Computed values

tetragonal BaO6SrZr2 (P4/mmm, #123), biaxially strained by +0.75% in the (001) plane | DFT (PBEsol) | perpendicular strain ε⊥ along the (001) normal: -0.350 %
AsSbSTe2 (R3m), at 3 GPa | GW (G0W0 from PBE) (remark: doubtful: the step to a band edge, which was taken from another method's bands, may not hold here) | calculated min. direct gap: 0.202 eV
K2NaGaAs2 (Ibam) | WC | CBM effective mass: 0.12 m_0
L12 Pt3Pb (Pm-3m) | DFT (PBEsol) | elastic stiffness coefficient c44: 64.26 GPa | Hill-averaged Poisson ratio: 0.384 | polycrystalline longitudinal sound velocity: 3.747 km s⁻¹ | transverse elastic wave velocity in the polycrystal: 1.626 km s⁻¹ | Debye temperature from elastic wave velocities: 213.4 K